1. dried amorphous SiO2, with strained, exposed Si and 1.4 free OH per nm², C atom (in CH3; bonded to 3 H, and to Si of the surface) of reacted AlMe2Cl (split into CH3AlCl (on O) and CH3 (on Si)), coverage 0.69 per nm²: r²SCAN on r²SCAN+rVV10 geometries (remark: one small patch, and a learned potential made the glass; the surface is metastable, as it has a lower form; other products may be lower) ground-state QTAIM charge of C -0.84 e, final-state Bader charge of C, including the core-hole charge -1.44 e, Bader electrons gained by the adsorbate upon core-hole creation (overestimates the charge transfer) 0.20
2. TiN(111), with a full layer of O in the places of the next N, and H on one O in three, reaction O-H* + Hf(NMe2)4 → O-Hf(NMe2)3* + HNMe2 (Hf(NMe2)4 = tetrakis(dimethylamido)hafnium) at a full inhibitor layer of trimethoxy(propyl)silane (bound by Si(nPr)(OMe)3 + H* → SiC5H13O2* + CH4O; 1.8 per nm²), 1.62 nm² cell: r²SCAN+rVV10 (remark: an unconfirmed saddle) length of the reacting H–N bond in the transition-state structure 1.02 Å, length of the reacting Hf–O bond in the transition-state structure 2.33 Å, length of the reacting O–H bond in the transition-state structure 2.29 Å, length of the reacting Hf–N bond in the transition-state structure 2.35 Å
3. β-Ga2O3 (C2/m), interstitial Mn, in the lowest form on its migration path: HSE06 hybrid DFT (remark: a rival form or path lies close; not checked against measurements) relaxation volume (charge state +3, electron reservoir at the VBM) 16.8 Å3, ΔV_rel (q = +3, EF = EC) 39.1 Å3
4. the Si vacancy on Ca-terminated CrB-type CaSi(010), ideal cut, lowest-energy termination: DFT (PBEsol) (remark: the same calculation in r2SCAN missed its lab check on pure metals' adatoms; uses lower magnetic states in which it wasn't relaxed) diffusion barrier Em along [001] 2.05 eV, activation energy for diffusion along [001] (formation + migration), stoichiometric crystal at 300 °C 3.42 eV, hopping barrier across [001] 3.00 eV, ΔEf + ΔEm for diffusive transport perpendicular to [001], stoichiometric crystal at 300 °C 4.38 eV
5. tin-doped tetragonal-phase Hf0.5Zr0.5O2 (P42/nmc), doping level 37.5% of cation sites, stress-free, one quasi-random Sn12Hf10Zr10O64 cell: r²SCAN+rVV10 volume/cation 34.28 Å3
6. Sr2N (strontium subnitride) (R-3m), r2SCAN structure: LAK + Boltzmann transport with a constant mean free path (remark: the same calculation in r2SCAN missed its lab check; without dispersion, so weakly bound layers or chains may lie too far apart; so anisotropic that a polycrystal's value can lie far from the mean) ordinary low-field Hall coefficient RH for B ∥ a at 295 K (negative for electrons) -3.24 ×10⁻¹⁰ m³/C, ordinary Hall resistivity per unit field ρH/B at 295 K for weak B along c (negative for electron-like conduction) -5.42 ×10⁻¹⁰ m³/C, ordinary Hall coefficient R0 in the weak-field limit at 295 K, averaged over directions (negative for electron-like carriers) -3.96 ×10⁻¹⁰ m³/C
7. Hf2PdH2 (I4/mmm), r2SCAN structure: PBEsol + Boltzmann transport with a constant mean free path (remark: not checked against measurements) orbital magnetoresistance with the field perpendicular to the current (three-axis average, field × mean free path = 100 T nm) 1.1 %, orbital magnetoresistance with the field perpendicular to the current (three-axis average, field × mean free path = 1000 T nm) 34 %, orbital Δρ∥/ρ0 averaged over three axes at Bℓ = 100 T·nm 0.57 %, orbital Δρ∥/ρ0 averaged over three axes at Bℓ = 1000 T·nm 15 %
8. regular Al-Sn bond near the interface of amorphous Al2O3 on SnO(001), 0.7 Å into the SnO from interface 1, total charge 0, reaction: Al-Sn + H2 → Al-H + H-Sn: HISS + transition-state theory with a kT/h prefactor (remark: one path at one site in one model; not checked against measurements) log10 of the ZPE-corrected reverse rate constant in s⁻¹ at 125 °C 8.5, log10 of the ZPE-corrected reverse rate constant in s⁻¹ at 400 °C 10.6
9. the gas-phase dissociation Rh(SiH3)(CO)4 → Rh(SiH3)(CO)3 + CO: B2GP-PLYP-D3(BJ)//ωB97X-D3(BJ) (remark: not checked against measurements) bond cleavage energy at 0 K 1.03 eV
10. CH2CHCH adsorbed on Rh(111) already carrying 9.9 O adatoms per square nanometre, 1.01 nm² cell: RPBE//rev-vdW-DF2 (remark: the same calculation in rev-vdW-DF2 missed its lab check on clean surfaces; the layer rearranges into a higher form than its reference, and a lower one may exist; the search may have missed a lower arrangement of the layer) energy of formation from CH4(g) and H2(g) 5.05 eV, adsorption energy difference from the bare surface (positive if weaker) 1.56 eV
11. reaction 1/2 [CoCl2]2(g) + 2 AlI3(g) → Co(s) + 2 AlClI2(g) + I2(g): r²SCAN+rVV10//rev-vdW-DF2 (remark: this method missed its lab check, putting depositions too far uphill) reaction energy (electronic) -0.27 eV, Gibbs free energy of reaction at 200 °C and 1 bar partial pressure of each gas -0.48 eV, Gibbs free energy of reaction at 300 °C and 1 bar partial pressure of each gas -0.52 eV, Gibbs free energy of reaction at 400 °C and 1 bar partial pressure of each gas -0.56 eV
12. H-passivated Si0.75Ge0.25(001)-2×1, except at the reaction site, reaction SiHCl3(g) → SiHCl2* + Cl* (dissociative adsorption) at the two atoms of one dimer (bare Si and bare Si), 2.41 nm² cell: HSE06-D3(BJ)//r²SCAN+rVV10 with a ωB97M-V cluster correction (remark: r2SCAN+rVV10 missed its lab check on barriers; one random arrangement of the alloy) activation barrier from the adsorbed state 0.21 eV, TS energy vs. separated reactants -0.28 eV, reverse barrier 2.30 eV, overall energy barrier (largest rise from any state to a later one) 0.21 eV